Computed values

the gas-phase dissociative electron attachment e⁻ + BCl(AsH3) → B(AsH3) + Cl⁻ / r2SCAN-D4//ωB97X-D3(BJ) (remark: not checked against measurements; the neutral has a lower form) / reaction threshold energy from thermochemistry at 0 K: 1.28 eV
gas-phase ion-pair formation e⁻ + GeCl2(py) → GeCl(py)⁺ + Cl⁻ + e⁻, py: pyridine / PBE0-D3(BJ)//ωB97X-D3(BJ) (remark: not checked against measurements) / reaction threshold energy from thermochemistry at 0 K: 6.35 eV
the gas-phase dissociative ionization e⁻ + GeH2(thf) → GeH2 + THF⁺ + 2 e⁻, thf: tetrahydrofuran / r2SCAN-D4//ωB97X-D3(BJ) (remark: not checked against measurements) / reaction threshold energy from thermochemistry at 0 K: 9.76 eV
dissociative ionization of gaseous CCl₂Br₂ into CCl₂Br + Br⁺ + 2 e⁻ by electron impact / PBE0-D3(BJ)//ωB97X-D3(BJ) / reaction threshold energy from thermochemistry at 0 K: 13.89 eV
gas-phase dissociative electron attachment e⁻ + Me2C=CH2 → CH3C(CH)CH3 + H⁻, parent molecule: isobutene / r2SCAN-D4//ωB97X-D3(BJ) (remark: not checked against measurements) / reaction threshold energy from thermochemistry at 0 K: 3.88 eV
the gas-phase dissociative ionization e⁻ + GaMe2(nPr) → GaMe(nPr) + CH3⁺ + 2 e⁻ / CCSD(T)//ωB97X-D3(BJ) (remark: not checked against measurements) / reaction threshold energy from thermochemistry at 0 K: 13.07 eV
gas-phase dissociative ionization e⁻ + ZrCl2(OiPr) → ZrCl2⁺ + OiPr + 2 e⁻ / B2GP-PLYP-D3(BJ)//ωB97X-D3(BJ) (remark: not checked against measurements) / reaction threshold energy from thermochemistry at 0 K: 12.71 eV
gas-phase dissociative ionization e⁻ + Se(NMe2) → Se + NMe2⁺ + 2 e⁻ / PBE0-D3(BJ)//ωB97X-D3(BJ) (remark: not checked against measurements; a ground state's spin is unsure; the ion is taken intact, though it has a lower isomer) / reaction threshold energy from thermochemistry at 0 K: 11.20 eV